DFT results

Ga2TeSe [R3m] by LDA (remark: doubtful: the gap is so narrow that the bands may be inverted) => electron effective mass 0.08 electron masses
Cd3MgS2Se2 [Cmm2], neutral Cd vacancy (site 2 of 2), 32-atom cell, from the pure elements by MACE-MPA-0+D3(BJ) (machine-learned potential) => formation energy 2.55 eV
ordered Cs0.5Li0.5Br (100) surface [P4/nmm], t_film = 7.8 Å by PBE+D3 => ionization energy 5.85 eV
W3S3TeSe2 [Cm] by r2SCAN+D3(BJ) => formation energy -0.68 eV per atom
GaAlO3 (0001) surface [R-3], t_film = 8.8 Å by GGA-PBE (remark: doubtful: it includes the strain energy of another functional's geometry) => surface energy 1.29 J/m²
YPtGa (10-10) surface [P-62m], t_film = 12.6 Å by r²SCAN => surface energy 1.57 J/m²
Ag [R-3m] by GGA-PBEsol => lattice constant a 2.870 Å, lattice constant c 21.03 Å, density 10.74 g/cm³, mean distance to the nearest neighbour 2.863 Å, shortest distance between two atoms 2.863 Å; vs measured: Ag (Fm-3m): density 10.5 g/cm³ (bulk)
AgBiCl4, free-standing 2D crystal by GGA-PBEsol (remark: doubtful) => lattice constant b 7.043 Å
YAl3N4 [Cmmm] by HSE03 => theoretical band gap 2.67 eV
TiTaCN [R3m] by BLYP => density of states within about 0.2 eV of the Fermi level 0.331 states/eV per atom, mean Fermi velocity 6.734 10⁵ m/s
Ga2AlAs2Sb [P3m1] by PBE+D3(BJ) (remark: doubtful: it includes the strain energy of another functional's geometry) => formation energy -0.22 eV per atom
TiVO4 [Cmmm], (010) surface, 9.9 Å film by GGA-PBE => density of states within about 0.2 eV of the Fermi level 0.344 states/eV per atom, spin polarisation near the Fermi level 99.92 %, largest spin moment on one atom 1.103 μB
Cs2TiCl3Br3 (11-20) surface [R3m], t_film = 14.8 Å by HSE => electron affinity 4.35 eV
Mg6S3Te2Se (10-10) surface [P31m], t_film = 19.2 Å by HSE06@PBE => theoretical band gap 3.14 eV
body-centered cubic V (110) surface, t_film = 6.3 Å by GGA-PBE (remark: doubtful: it includes the strain energy of another functional's geometry) => surface energy 2.43 J/m²; vs measured: V (bcc, Im-3m): mean surface energy 2.5 J/m²
GeS [R3m], neutral H at an interstitial site, Ge-rich limit, 32-atom supercell by AM05 (remark: doubtful: it includes the strain energy of another functional's geometry) => formation energy 1.45 eV
CsRbSn4Cl5Br5 [P1] by GGA-PBE => electron effective mass 0.62 electron masses
CsRbPdBiAs [Amm2] by GGA-PBE => energy of mixing from Cs2PdBiAs and Rb2PdBiAs in the Amm2 structure -1.191 meV/atom
Ag4AlGa3O8 [R-3m] by GGA-PBEsol => formation energy -1.51 eV per atom
Cu2GaAlSe4 [I-4] by GGA-PBEsol => theoretical widest gap near the Fermi level 0.502 eV, theoretical gap between filled and empty levels 0.502 eV; vs measured: CuAl0.5Ga0.5Se2 (alloy): band gap 2.21 eV (single crystal, 10 K, from A exciton series, wavelength-modulated reflectivity)
NbGe2 [P3212], neutral Ge-on-Nb antisite, 27-atom cell by GGA-PBE => mean outward shift of the defect site's first shell of neighbours 0.057 Å, largest shift of a host atom 0.211 Å
InGa7Se7S [P3m1], neutral Se vacancy (site 4 of 7), supercell size: 48 atoms by HSE06@PBE => theoretical widest gap near the Fermi level 0.853 eV, theoretical gap between filled and empty levels 0.853 eV
InN (11-20) surface, t_film = 3.6 Å by GGA-PBE => surface energy 1.04 J/m²
In5Al3AsPSb6 [Pm] by PET-OMat-S (machine-learned potential) => volume 31.7 Å³ per atom
Al3P2As (100) surface [Imm2], t_film = 5.9 Å by GGA-PBEsol => surface energy 0.98 J/m²
ordered Hf0.5Ti0.5O2 [I-4m2], biaxially strained by -1.6% in the (001) plane by HSE => theoretical widest gap near the Fermi level 3.896 eV, theoretical gap between filled and empty levels 3.896 eV; vs measured: Hf0.5Ti0.5O2 (orthorhombic, Pbcn): optical gap 3.42 eV (film, annealed, indirect allowed transition, XPS Hf:Ti 0.38:0.62, optical absorption)
ordered MnSb0.25As0.75 [P-6m2] by PET-OMat-S (machine-learned potential) => shear modulus (Hill average) 35.44 GPa, Young's modulus (Hill average) 86.18 GPa, highest zone-centre vibration of the computed cell 248.9 cm⁻¹, Poisson's ratio (Hill average) 0.216, longitudinal speed of sound in a polycrystal 3.785 km/s, transverse speed of sound in a polycrystal 2.279 km/s
Ta3NbO10 [Pm] by HSE06@PBE => theoretical widest gap near the Fermi level 4.732 eV, theoretical gap between filled and empty levels 4.732 eV
MnFeGe2 (100) surface [P2_1], t_film = 4.6 Å by GGA-PBE => magnetic moment 1.14 μB per atom
NaCrS2 [P-3m1], (11-20) surface, 3.5 Å film by GGA-PBEsol => work function 4.66 eV
KF [Fm-3m] by GGA-PBEsol => theoretical band gap 6.15 eV; vs measured: band gap 10.7 eV (rocksalt)
ordered Sn0.75Ge0.25S, free-standing 2D crystal by GGA-PBE (remark: doubtful) => electron affinity 3.26 eV